Simulation summary

crystal, symmetry, method, electronic density of states near the Fermi level (within about 0.2 eV) [states/eV per atom]
BaMg2Cu2, I4/mmm, HSE03+SOC, 0.489
YTaSbO, P4/nmm, DFT (PBEsol), 0.554